First-principles data

compound & symmetry & case & functional & remark & result \\
\hline
Fr2KGdCl6 & Fm-3m & - & r²SCAN+rVV10 & - & cell volume per atom 34.8 A^3/atom \\
Sr$_2$Zn$_3$(PO$_4$)$_2$(TeO$_3$)$_2$ & P2$_1$/c & - & r²SCAN shifted to the HSE06 gap & - & refractive index at 589 nm approximately along c* 1.78; RI at 589 nm (vibration direction 8° from a) 1.86; index of refraction for b-polarized light (589 nm) 1.88 \\
Mg$_3$Ru$_2$PdSn$_3$ & P$\bar{6}$2m & - & DFT-r2SCAN & - & free-carrier plasma energy without interband screening 3.58 eV; lowest of the three principal unscreened plasma energies 3.27 eV; energy of the lowest-lying plasmon 16.25 eV; fraction of incident sunlight absorbed by an opaque specimen 46 %; fraction of daylight transmitted by a 10-nm-thick film 34 %; spectral extent of optical hyperbolicity 0.00 eV \\
Y$_2$Pd$_3$Ag$_2$ & C2/m & - & DFT-r2SCAN & - & average QTAIM charge of Y 1.69 e; average QTAIM charge of Pd -0.72 e; average QTAIM charge of Ag -0.61 e \\
C$_{10}$H$_{10}$BrClN$_2$OS & P$\bar{1}$ & - & r²SCAN+rVV10 shifted to the HSE06 gap & - & refractive index n (λ → ∞) 1.86; ε$_{inf}$ 3.45; real refractive index (589 nm) 1.94; Δn(λ → ∞) 0.431; birefringence (λ = 589 nm) 0.540; Abbe number V$_d$ 13 \\
HfSnSe$_3$ & Pnma & - & r²SCAN+rVV10 & - & 5d-projected electron count per Hf site in the occupied bands 2.6; 5s-projected electron count per Sn site in the occupied bands 1.8; Sn 5s-band center vs. VBM (occupied states) -5.52 eV; 5p-projected electron count per Sn site in the occupied bands 1.8; 4p-projected electron count per Se site in the occupied bands 4.5; Se 4p-band center vs. VBM (occupied states) -2.69 eV \\
La2ScPt4Ga3 & P-4m2 & - & DFT-r2SCAN & - & average QTAIM charge of La 1.62 e; average QTAIM charge of Sc 1.55 e; average QTAIM charge of Pt -1.39 e; average QTAIM charge of Ga 0.26 e \\
NaTl2NpBr8 & P2/m & - & DFT-HSE06 & - & calculated smallest direct gap 0.29 eV \\
CsGdSeS & P63mc & - & r²SCAN+rVV10 & - & Gd–S nearest-neighbor distance 2.81 angstrom; Gd–Se nearest-neighbor distance 2.90 angstrom; Cs–S nearest-neighbor distance 3.49 angstrom \\
BaRh$_2$GeP & I4mm & - & DFT-r2SCAN & - & ΔH$_f$ -0.99 eV per atom \\
V4SiC2S & P-6m2 & - & DFT-r2SCAN & - & electric field gradient (EFG) V$_{zz}$ at silicon nuclei -6.14 ×10²¹ V/m²; η of the EFG at Si 0.00; electric field gradient (EFG) V$_{zz}$ at carbon nuclei 0.32 ×10²¹ V/m²; η of the EFG at C 0.00; electric field gradient (EFG) V$_{zz}$ at sulfur nuclei 2.23 ×10²¹ V/m²; η of the EFG at S 0.00 \\
Fe$_5$Sn & P$\bar{3}$m1 & recoil-free γ-ray resonance absorption by tin-119 & DFT-r2SCAN & - & Sn isomer shift δ (vs. CaSnO$_3$ or SnO$_2$) 1.38 mm/s; quadrupole splitting ΔE$_Q$ of Sn 0.15 mm/s; electric field gradient (EFG) V$_{zz}$ at tin nuclei -1.84 ×10²¹ V/m²; η of the EFG at Sn 0.00 \\
C16H12N2O5Zn & P21 & - & r²SCAN+rVV10 & - & rigidity modulus 5.3 GPa; E 14.2 GPa; Poisson's coefficient ν 0.33; ρ 1.79 g/cm³; bulk modulus 11.9 GPa; universal elastic anisotropy index 7.4 \\
LaIr$_2$B$_2$C & I4/mmm & - & DFT-r2SCAN & - & K$_0$ 227 GPa \\
C12H10N2O4S & P-1 & - & DFT-HSE06 & - & calculated smallest direct gap 3.14 eV; calculated band gap with SOC 3.06 eV \\
Hf$_3$Ni$_7$ & P$\bar{1}$ & - & DFT-r2SCAN & metallic, and in good metals electrons carry most of the heat & bulk-to-shear modulus ratio 3.38; P-wave velocity V$_P$ 4.73 km/s; transverse sound velocity 2.18 km/s; Debye-averaged speed of sound 2.45 km/s; θ$_D$ 308 K; minimum lattice contribution to the thermal conductivity 0.90 W/(m·K) \\
Mg$_2$AgIn$_3$ & Pmm2 & - & DFT-r2SCAN & - & Ag 4d contribution to N(E$_F$) in states per eV per Ag atom 0.044; In 5s contribution to N(E$_F$) in states per eV per In atom 0.10; In 5p contribution to N(E$_F$) in states per eV per In atom 0.47 \\
CsSmGeS$_4$ & P2$_1$2$_1$2$_1$ & - & r²SCAN+rVV10 & - & stiffness matrix element C$_{11}$ 51.8 GPa; stiffness matrix element C$_{12}$ 14.8 GPa; stiffness matrix element C$_{13}$ 10.3 GPa; stiffness matrix element C$_{22}$ 67.0 GPa; stiffness matrix element C$_{23}$ 10.7 GPa; stiffness matrix element C$_{33}$ 47.1 GPa \\
Ba$_2$CeO$_4$ & I4/mmm & - & DFT-r2SCAN & - & electron DOS effective mass 45 mₑ; conduction-band effective DOS at 300 K 7.5e+21 per cm³; energy difference between the first and second conduction bands 0.14 eV; effective mass of holes 6.4 mₑ; hole density-of-states effective mass 15 mₑ; valence band effective density of states N$_v$ at 300 K 1.5e+21 per cm³ \\
LiCdCoF$_6$ & C2/c & - & r²SCAN+U shifted to the HSE06 gap & - & RI at 589 nm (vibration direction 45° from a) 1.57; n (λ = 589 nm, E at 45° to c) 1.60; index of refraction for b-polarized light (589 nm) 1.61 \\
Sc$_2$NiPt & P4/mmm & - & DFT-r2SCAN & - & magnitude of e²qQ/h at the Ni site 1.24 MHz; highest-frequency Ni NQR line 0.618 MHz \\
MgPtCuZn & I-4m2 & - & DFT-r2SCAN & - & worst-axis ρ$_{0λ}$ 10.7 ×10⁻¹⁶ Ω m² \\
LiAgPuCl$_6$ & P$\bar{3}$1c & - & r²SCAN+rVV10 & - & cell volume per atom 24.2 A^3/atom \\
K2Rh3S4 & Fmmm & - & DFT-r2SCAN & - & total magnetic moment per atom 0.00 μB/atom \\